crystal  space group  system  method  remark  result
cleavage of the In–O bond by aqueous OH⁻ in the InCl$_{2}$(H$_{2}$O)-OIn(OH)$_{2}$(H$_{2}$O) cluster model of In$_{2}$O$_{3}$  -  3 further explicit waters, etchant at 1 mol/L, hydrolysis  LC-ωPBE-D3(BJ)/SMD//B3LYP-D4  this method missed its lab check; the change with temperature is unreliable; the metal has fewer neighbors than in many solids, so may react far more easily than its film; the metal may hold too few waters; ωB97M-V's barriers on metals are below measured ones; forms with a further bridge, which can be much lower, were left out  log10 k (Eyring, per bond, k in s⁻¹, 80 °C, 1 M etchant) 9.2
hafnium zirconate  Pc  vacancy–tantalum defect pair (v$_\text{O}$–Ta$_\text{Hf}$), polar orthorhombic phase, Hf and Zr in alternate (001) planes, charge -2, spin 1/2, on the O site with 1 Hf and 2 Zr at a mean 2.11 Å, about C1 symmetry, nucleus: Hf with 7 O at 2.05 to 2.27 Å, 3.45 Å from the atom with the most spin  PBEsol on HSE06 geometries  -  Voronoi spin population of the atom 0.002 electrons
Y-doped monoclinic HfO$_{2}$ (P21/c) with Y on 6.25% of cation sites and charge-compensating vacancies on 1.56% of O sites  -  clamped to the polar phase's (001) plane at +2% biaxial strain, in its own lowest orientation, one quasi-random Hf30Y2O63 cell  PBEsol  not checked against measurements  ΔE vs. polar Pca21 film -79.8 meV per formula unit
excess hydrogen atom in a-W$_{2}$C  -  in one cell, at the highest saddle of the easiest endless path, with nearby atoms W 1.76, W 1.78, W 2.08 Å away  r2SCAN  a learned potential made the glass  H Bader charge -0.43 e; H partial volume (approx.) 3.8 Å^3; maximum atomic displacement in the host (occurring for W) 0.35 Å